{"formula": "Ti/Cu(100) (single adatom, 3% biaxial tensile strain)", "xc": "r²SCAN+rVV10", "distance to the closest Cu atom at the transition state for the easiest surface hop [angstrom]": 2.36, "height above the topmost atom of the clean surface at the saddle point of the lowest-barrier hop [angstrom]": 1.72, "QTAIM (Bader) charge at the saddle point of the lowest-barrier hop [e]": 0.95, "size of the adatom's Hirshfeld spin moment at the activated state of the easiest hop [μB]": 1.88}